First-principles data

| Compound | Symmetry | Method | V/N [Å³ per atom] |
|---|---|---|---|
| magnesium cadmium zinc oxide (MgCdZnO3) | Cm, monoclinic | MACE-MPA-0 (machine-learned potential) | 13.8 |